Computed values

## HfCu2Si2 (space group I4/mmm), no spin
r²SCAN results
average volume per atom: 14.0 Å^3/atom

## TaO2I (space group Cmcm)
r²SCAN results
theoretical smallest direct gap: 1.28 eV